{"formula": "Pt4CuAl3", "sg": "Fmmm", "xc": "DFT-LDA", "density of states within about 0.2 eV of the Fermi level [states/eV per atom]": 0.211}
{"formula": "MgTi2C", "sg": "P63/mmc", "case": "(11-20) surface, 7.7 Å film", "xc": "AM05", "density of states within about 0.2 eV of the Fermi level [states/eV per atom]": 0.952}
{"formula": "IrRhZn4Si2(11-20) surface", "sg": "P-6m2", "case": "6.0 Å slab", "xc": "HISS", "remark": "doubtful", "density of states within about 0.2 eV of the Fermi level [states/eV per atom]": 0.335}
{"formula": "MnRuSe2", "sg": "P-4m2", "case": "two-dimensional (2D) nanosheet, 3L", "xc": "r²SCAN+D3(BJ)", "remark": "doubtful", "density of states within about 0.2 eV of the Fermi level [states/eV per atom]": 0.445, "spin polarisation near the Fermi level [%]": 18.68, "largest spin moment on one atom [μB]": 3.399}
{"formula": "NiAgCu2Al6", "sg": "Cm", "case": "(010) surface, 4.1 Å film", "xc": "optPBE-vdW", "remark": "doubtful", "density of states within about 0.2 eV of the Fermi level [states/eV per atom]": 0.425}
{"formula": "ZrPd3(100) surface", "sg": "I4/mmm", "case": "7.9 Å slab", "xc": "SOGGA", "density of states within about 0.2 eV of the Fermi level [states/eV per atom]": 0.471}
{"formula": "RuZn2Si", "case": "(10-10) film, about 10 Å thick (on the ordered crystal's own axes), with Rh for the outermost Ru", "xc": "DFT-LDA", "remark": "doubtful", "density of states within about 0.2 eV of the Fermi level [states/eV per atom]": 0.322}
{"formula": "Ru3Ir2NiAl2", "sg": "P4/mmm", "xc": "MS1", "density of states within about 0.2 eV of the Fermi level [states/eV per atom]": 0.666}
{"formula": "MgTiNi(100) surface", "sg": "P4/nmm", "case": "4.5 Å slab", "xc": "r2SCAN meta-GGA", "density of states within about 0.2 eV of the Fermi level [states/eV per atom]": 1.135}
{"formula": "ErPd2Sn(110) surface", "sg": "Fm-3m", "case": "7.1 Å slab", "xc": "DFT (PBEsol)", "density of states within about 0.2 eV of the Fermi level [states/eV per atom]": 2.047, "spin polarisation near the Fermi level [%]": -76.54, "largest spin moment on one atom [μB]": 2.634}
{"formula": "ZrPt6Zn5(010) surface", "sg": "Cmmm", "case": "6.0 Å slab", "xc": "r²SCAN+SOC", "density of states within about 0.2 eV of the Fermi level [states/eV per atom]": 0.487}
{"formula": "TaRuCoGa(110) surface", "sg": "F-43m", "case": "8.5 Å slab", "xc": "HSE06 hybrid DFT", "density of states within about 0.2 eV of the Fermi level [states/eV per atom]": 0.265, "spin polarisation near the Fermi level [%]": 41.08, "largest spin moment on one atom [μB]": 1.555}
{"formula": "YMnC2(11-20) surface", "sg": "P63/mmc", "case": "5.0 Å slab", "xc": "HISS", "remark": "doubtful: the cells may differ in a second way, such as a distortion that only some of them made, so their differences needn't come from the stated change", "density of states within about 0.2 eV of the Fermi level [states/eV per atom]": 0.169, "spin polarisation near the Fermi level [%]": -30.70}
{"formula": "Y4ScS4", "sg": "I4/m", "case": "(100) surface, 8.4 Å film", "xc": "r²SCAN+SOC", "density of states within about 0.2 eV of the Fermi level [states/eV per atom]": 0.555}
{"formula": "Ta3In", "case": "(110)-oriented film, thickness of about 7 Å, with substitution of the outermost In by Cd", "xc": "HSE06 hybrid DFT", "density of states within about 0.2 eV of the Fermi level [states/eV per atom]": 0.675}
{"formula": "Ru4RhAl5(101) surface", "sg": "P4/m", "case": "10.8 Å slab", "xc": "HISS", "density of states within about 0.2 eV of the Fermi level [states/eV per atom]": 0.298}